According to rev-vdW-DF2, an ordered monolayer of the amine C4H11N (R-NH2 → RNH2*, R = butyl) on clean RuAl(110) (3.19 molecules per square nanometre, with 2 in the computational cell) (remark: not checked against measurements; r2SCAN+rVV10's magnetism here may be an artefact) has a monolayer formation energy per molecule from the uncoated substrate and the vapor (negative values favorable) of -1.38 eV, a SAM formation energy per area vs the unfunctionalized surface and gas-phase precursor (favorable when negative) of -4.4 eV/nm² and a surface work function prior to functionalisation of 4.94 eV. According to optB88-vdW on rev-vdW-DF2 geometries, an ordered monolayer of the amine C10H6F17N (R-NH2 → RNH2*, R = 1H,1H,2H,2H-perfluorodecyl) on clean Au(111) (2.29 molecules per square nanometre, with 1 in the computational cell) (remark: not checked against measurements; without the herringbone reconstruction) has a monolayer formation energy per molecule from the uncoated substrate and the vapor (negative values favorable) of -1.82 eV. According to rev-vdW-DF2, an ordered monolayer of the phosphonic acid C12H24F3O3P (R-PO(OH)2 → RPO3H* + ½ H2, R = 12,12,12-trifluorododecyl) on bare Ta(110) (3.72 molecules per nm², 2 per cell) (remark: not checked against measurements) has a monolayer formation energy per molecule from the uncoated substrate and the vapor (negative values favorable) of -4.03 eV, a SAM formation energy per area vs the unfunctionalized surface and gas-phase precursor (favorable when negative) of -15.0 eV/nm² and a surface work function prior to functionalisation of 5.02 eV. According to BEEF-vdW on rev-vdW-DF2 geometries, an ordered monolayer of the thiol C11H24OS (R-SH → RS* + ½ H2, R = 11-hydroxyundecyl) on clean Rh(111) (5.36 molecules per square nanometre, with 1 in the computational cell) (remark: not checked against measurements) has a monolayer formation energy per molecule from the uncoated substrate and the vapor (negative values favorable) of -2.29 eV and a surface work function prior to functionalisation of 5.36 eV. According to rev-vdW-DF2, an ordered monolayer of the carboxylic acid C12H24O3 (R-COOH → RCOO* + H*, R = 11-hydroxyundecyl, H* on a surface anion) on (-111) face of bare monoclinic ZrO2 (4.51 molecules per square nanometre, with 2 in the computational cell) (remark: not checked against measurements) has a monolayer formation energy per molecule from the uncoated substrate and the vapor (negative values favorable) of -2.88 eV and a SAM formation energy per area vs the unfunctionalized surface and gas-phase precursor (favorable when negative) of -13.0 eV/nm². At the r2SCAN+rVV10 on rev-vdW-DF2 geometries level, an ordered monolayer of the thiol C6H5F9S (R-SH → RS* + ½ H2, R = 1H,1H,2H,2H-perfluorohexyl) on clean Al(111) (3.63 molecules per square nanometre, with 1 in the computational cell) (remark: not checked against measurements; a thicker slab binds a little more weakly) shows a monolayer formation energy per molecule from the uncoated substrate and the vapor (negative values favorable) of -1.75 eV. At the rev-vdW-DF2 level, an ordered monolayer of the phosphonic acid C4H11O3P (R-PO(OH)2 → RPO3H* + ½ H2, R = butyl) on bare WC(0001), ending in W (3.9 molecules per square nanometre, with 2 in the computational cell) (remark: not checked against measurements) shows a monolayer formation energy per molecule from the uncoated substrate and the vapor (negative values favorable) of -3.00 eV, a SAM formation energy per area vs the unfunctionalized surface and gas-phase precursor (favorable when negative) of -11.7 eV/nm² and a surface work function prior to functionalisation of 5.12 eV. According to rev-vdW-DF2, an ordered monolayer of the aminosilane C15H36N2Si (O-H* + R-SiMe2(NMe2) → O-SiMe2R* + HNMe2, R = 11-aminoundecyl) on α-Al2O3(0001) (hydroxylated, 15.3 μ-OH/nm²) (3.41 molecules per square nanometre, with 2 in the computational cell) (remark: not checked against measurements) has a monolayer formation energy per molecule from the uncoated substrate and the vapor (negative values favorable) of -0.18 eV and a SAM formation energy per area vs the unfunctionalized surface and gas-phase precursor (favorable when negative) of -0.6 eV/nm².